crystal; case; method; remark; result
In-Ga-Zn oxide (amorphous, 3:1:1 metal atomic ratio); In atom (bonded to 6 O at 2.14 to 2.37 Å), defect-free, quenched sample 3; r2SCAN with semicore states; "such values missed their lab check, which had only other elements; a learned potential made the glass"; ¹¹⁵In nuclear quadrupole coupling constant (C_Q) -106 MHz
reactant complex of the gas-phase reaction Ru(C2H5)Cp(CO)2 + Si(O)(OSiH3)3 → Ru(C2H4)Cp(CO)2 + Si(OH)(OSiH3)3; "doublet; second reactant: a molecular model of a non-bridging oxygen, which is an Si-O radical; surface modeled: silica"; r2SCAN-D4//ωB97X-D3(BJ); not checked against measurements; ΔH_298 with respect to the isolated reactants -101.4 kJ/mol